[LAK] B2 CoGa (Pm-3m): density of states within about 0.2 eV of the Fermi level = 0.579 states/eV per atom, mean Fermi velocity = 2.434 10⁵ m/s